Calculated properties

optPBE-vdW gives KTlTe2 (space group I4/mcm) a calculated electronic gap between occupied and empty levels of 0.109 eV.

DFT-HSE06 gives Zn substituting for In in Pd2InO4 (space group C2/c) (1 in 4) a density of states N(E) averaged over approximately EF ± 0.4 eV of 0.209 states/eV per atom.

PBEsol+DMFT gives triclinic MgCdCoAs₂O₈ (space group P1) a maximum PM-phase persistent d-shell moment of 2.887 Bohr magnetons and a max. d-shell μ_inst of 2.910 Bohr magnetons.

vdW-DF-cx predicts that a (1 1 1) slab of cubic RhNi₃ (space group Pm3̄m) (8.2 Å slab) has a net magnetic moment μ of 0.71 Bohr magnetons per atom.

DFT-r2SCAN predicts that a (101̄0) slab of hexagonal HfRh₃Ge₂ (space group P6₃/mmc) (7.3 Å slab) has a work function of 4.70 eV.

DFT-PBEsol predicts that a (0 1 0) slab of monoclinic Ba₂SrAl₂As₄ (space group C2/m) (8.3 Å slab) has a surface formation energy of 0.86 J m⁻².

DFT-r2SCAN gives CeSi2 (space group I41/amd) a length of lattice vector a of 4.108 Å, a c-axis length of 14.05 Å, a theoretical density of 5.496 g/cm^3, a mean nearest-neighbor separation of 2.606 Å and a minimum distance between any two atoms of 2.353 Å. When it is measured, a = 4.16 Å (ThSi2 type, X-ray diffraction) and the density is 5.45 g/cm³.

r2SCAN+rVV10 gives a (1 0 0) slab of tetragonal Sc₂PdCu₂ (space group P4/mbm) (13.7 Å slab) a surface formation energy of 1.62 J m⁻².

r2SCAN+rVV10 gives S substituting for P (site 2 of 5) in rhombohedral In₆AlP₅Sb₂ (space group R3m) (with 20% sulfur) a calculated electronic gap between occupied and empty levels of 0.000 eV.

DFT-r2SCAN predicts that a neutral Pt vacancy (site 1 of 3) in trigonal Sn₂Pt₃S₃Se₇ (space group P3m1) (45-atom simulation cell) has a density of states N(E) averaged over approximately EF ± 0.4 eV of 0.258 states/eV per atom.

DFT-HSE06 gives a (112̄0) slab of rhombohedral InAl₃P₃Sb (space group R3m) (10.1 Å slab) an E_vac − E_VBM of 5.38 eV.

N12-SX predicts that As (space group Imma) has a calculated Eg of 0.00 eV. Experiment gives As (amorphous) a band gap of 1.18 eV (300 K).

DFT-r2SCAN predicts that tetragonal Y₂TiPd₉ (space group P4/mmm) has a density of states N(E) averaged over approximately EF ± 0.4 eV of 0.432 states/eV per atom.

GFN1-xTB (tight binding) predicts that orthorhombic Ga₆Al₂PNAs₆ (space group Amm2) has a volume of 21.6 Å3/atom.

DFT-r2SCAN gives the (11-20) surface of BaMnWO6 (space group P312) (10.2 Å film) an E_vac − E_VBM of 5.91 eV.

DFT-HSE06 predicts that CaSc2O4 (space group I41/amd) has a calculated max. energy gap near EF of 5.552 eV and a calculated electronic gap between occupied and empty levels of 5.552 eV.

DFT-PBEsol predicts that a (1 1 0) slab of tetragonal FeCoNi₃ (space group I4mm) (5.2 Å slab) has a surface formation energy of 2.78 J m⁻².

DFT-r2SCAN predicts that monoclinic Ta₆WC₇ (space group C2/m) has a calculated Eg of 0.00 eV.

MACE-MPA-0 (machine-learned potential) predicts that monoclinic Zr₄Mo₄SiGe₃ (space group Pm) has a polycrystalline shear wave velocity of 3.456 km s⁻¹ and a Debye temperature from elastic constants of 441.7 K.

vdW-DF-cx predicts that neutral H at an interstitial site in tetragonal RhCo₃Al₄ (space group P4/mmm) (32-atom simulation cell) (remark: doubtful) has a density of states N(E) averaged over approximately EF ± 0.4 eV of 0.462 states/eV per atom and a total spin magnetic moment of the cell of 0.025 Bohr magnetons.

PET-OMat-S (machine-learned potential) predicts that Al substituting for Ge (4-fold site) in orthorhombic Sr₂MgRh₄Ge₃ (space group C222) (1-in-9 replacement) has a ΔE_sub of -0.03 eV.

DFT-PBEsol gives tetragonal TiNb₂Mo₃ (space group P4/mmm) a volume of 16.0 Å3/atom.

DFT-r2SCAN predicts that Mn substituting for Ti (site 2 of 2) in rhombohedral La₄Ti₃O₁₂ (space group R3̄) (1-in-6 replacement) has a total spin magnetic moment of the cell of 3 Bohr magnetons.

HSE12s predicts that the (010) surface of AuZn5 (space group P21/m) (8.0 Å film) has a work function of 3.72 eV.